PET-OMat-S (machine-learned potential) run on MgYSn2 (space group P4/mmm), +1.5% shear strain between [001] and [110] finished: lowest optical phonon at the zone centre (negative if imaginary) = 81.16 cm⁻¹
r2SCAN run on TiPt2Ga (space group P63/mmc) finished: energy of formation = -0.90 eV per atom
WC run on CaHOF (space group R3m), +0.8% biaxial strain in the (0001) plane finished: energy relative to the unstrained cell = 0.636 meV/atom, mean in-plane stress, positive in tension = 1.006 GPa
PBEsol run on PbZn3SSe3 (space group Pmm2) (remark: without LO-TO splitting) finished: top optical phonon = 285 cm⁻¹
mBEEF run on Sn2GeSi (space group P3m1), +0.75% biaxial strain in the (11-20) plane finished: calculated band gap = 0.00 eV
r²SCAN+rVV10 run on MgZn4Se3Te2 (space group R3m), +2% biaxial strain in the (0001) plane finished: volume = 26.2 Å³ per atom
r2SCAN run on Ti6PtAg (space group Pm-3) finished: electron-phonon coupling constant λ = 0.570, electrons' mean free path at 300 K = 2.488 nm
rMS-RPBEl run on TaAuCuZn (space group F-43m) finished: density of states within about 0.2 eV of the Fermi level = 0.429 states/eV per atom, mean Fermi velocity = 4.791 10⁵ m/s
r2SCAN run on CoIr3Sb4S4 (space group R3) finished: lowest optical phonon at the zone centre (negative if imaginary) = 107.2 cm⁻¹
SevenNet-0 (machine-learned potential) run on Ru4NiPd3P4 (space group P-43m) finished: volume = 14.4 Å³ per atom
PET-OMAD-S (machine-learned potential) run on ScNi2Si2 (space group I4/mmm) finished: shear modulus (Hill average) = 54.72 GPa, Young's modulus (Hill average) = 146.1 GPa, elastic constant C11 = 209.1 GPa, elastic constant C12 = 86.46 GPa, elastic constant C13 = 133.1 GPa, elastic constant C33 = 223.5 GPa
PBEsol run on MgCu2SiS2Se2 (space group C2) (remark: doubtful) finished: mean electronic relative permittivity = 7.729, long-wavelength refractive index (mean over directions) = 2.780
PBEsol run on NaRhF6 (space group R-3) (remark: without LO-TO splitting) finished: top optical phonon = 640 cm⁻¹
LDA run on CdAl4As4S (space group R3m), +0.75% biaxial strain in the (0001) plane finished: calculated band gap = 1.49 eV
r2SCAN run on Cs2ZnGeCl6 (space group Fm-3m) (remark: without LO-TO splitting) finished: top optical phonon = 267 cm⁻¹
HSE06 run on Ga3AlPAs3 (space group R3m), at 4 GPa (remark: without LO-TO splitting) finished: top optical phonon = 407 cm⁻¹